Relaxed structures from a DFT study of the gas-phase oxidative addition RuCl4 + HI → RuHCl4I

They can include metastable forms and fragments. Learned potentials proposed many of the starting structures.

A free molecule (4 Cl, 1 H, 1 I and 1 Ru atoms, triplet), relaxed in ωB97X-D3(BJ):
7
pbc="F F F"
Ru -0.506 0.186 -0.038
Cl 0.478 0.665 -2.057
Cl 0.337 2.028 0.871
Cl -0.969 -1.883 -0.696
Cl -2.307 0.283 1.217
H 0.266 -0.529 1.101
I 2.7 -0.751 -0.397

A free molecule (4 Cl, 1 H, 1 I and 1 Ru atoms, singlet), relaxed in ωB97X-D3(BJ):
7
pbc="F F F"
Ru -0.105 0.354 -0.027
Cl -0.293 0.465 -2.256
Cl 0.633 1.624 1.614
Cl -0.248 -1.938 -0.492
Cl -2.232 0.824 0.396
H -0.127 -0.638 1.152
I 2.372 -0.691 -0.386

A free molecule (4 Cl, 1 H, 1 I and 1 Ru atoms, triplet), relaxed in ωB97X-V:
7
pbc="F F F"
Ru -0.335 0.119 -0.019
Cl 0.569 0.671 -2.149
Cl 0.34 2.089 0.768
Cl -0.978 -1.859 -0.814
Cl -2.135 0.195 1.292
H 0.217 -0.574 1.258
I 2.322 -0.641 -0.335
